Calculated properties

langbeinite-type Cs₂Mg₂W₃O₁₂; r²SCAN+rVV10; theoretical E_gap: 5.35 eV
yttrium borate (YBO₃) in #167; GW (G0W0@r²SCAN); theoretical E_gap: 8.06 eV
Ti₅(CN₂)N₅ in #123; r²SCAN; theoretical E_gap: 0.00 eV
Ra2Pt in Fm-3m; r²SCAN+rVV10; theoretical E_gap: 0.00 eV
AcIrSi in #109; r²SCAN; theoretical E_gap: 0.00 eV
NaSbAsF₇ in #1; DD-RSH-CAM with spin-orbit coupling; theoretical E_gap: 8.44 eV
ThZnSbN in P4/nmm; r²SCAN; theoretical E_gap: 0.12 eV
Ca₅Sb₃F in #193; r²SCAN; theoretical E_gap: 0.31 eV